{"compound": "Pb2TiZn", "space_group": "P4/mmm", "method": "WC", "atomic volume [A^3/atom]": 21.6}
{"compound": "chalcopyrite cadmium tin arsenide", "system": "biaxial ε∥ = +3%, (001) plane", "method": "PET-OMat-S (machine-learned potential)", "atomic volume [A^3/atom]": 30.4}
{"compound": "CuPdSn6", "space_group": "R-3", "method": "DFT (PBEsol)", "atomic volume [A^3/atom]": 23.3}
{"compound": "GaSrZn3", "space_group": "I4mm", "system": "biaxial ε∥ = -0.75%, (110) plane", "method": "DFT (r2SCAN)", "atomic volume [A^3/atom]": 19.9}
{"compound": "GaPd6Zr", "space_group": "Amm2", "method": "PET-OMat-S (machine-learned potential)", "atomic volume [A^3/atom]": 15.8}
{"compound": "Ba2TlPCl2", "space_group": "P-6m2", "system": "-2.25% uniaxial strain along [1-100]", "method": "DFT (r2SCAN)", "atomic volume [A^3/atom]": 34.6}
{"compound": "Sr2AgAl", "space_group": "P21/m", "method": "DFT (PBEsol)", "atomic volume [A^3/atom]": 31.6}
{"compound": "tantalum diphosphide", "space_group": "P6/mmm", "method": "MS1", "atomic volume [A^3/atom]": 14.5}